Calculated properties

crystal; symmetry; case; functional; remark; surface energy σ [J m-2]; observed
(110) orthorhombic NiSi surface; No. 59; film thickness 8.9 Å; PBE; -; 0.91; -
(0001) ilmenite LiNbO3 surface; -; film thickness 9.5 Å; PBEsol; -; 0.28; -
(0001) β-Si3N4 surface; -; film thickness 7.3 Å; PBEsol; -; 2.91; Si3N4 (phase not stated): mean surface energy 1.8 J/m² (clean powder)
(101) CuAl2-type AgIn2 surface; -; film thickness 8.9 Å; PET-MAD-S 1.6 (machine-learned potential); -; 0.55; -
(100) rutile TiO2 surface; -; film thickness 6.9 Å; PBE; doubtful: it includes the strain energy of another functional's geometry; 0.71; TiO2 (rutile, P42/mnm): mean surface energy 2.2 J/m² (surface enthalpy)
(11-20) rhombohedral ZnSiN2 surface; No. 160; film thickness 9.2 Å; SevenNet-l3i5 (machine-learned potential); -; 1.03; -
(111) body-centered cubic Mo surface; -; film thickness 9.9 Å; PET-OMat-S (machine-learned potential); -; 2.99; Mo (bcc, Im-3m): mean surface energy 2.2 J/m²
(100) monoclinic TaAsP surface; No. 12; film thickness 11.9 Å; PBEsol; -; 1.82; -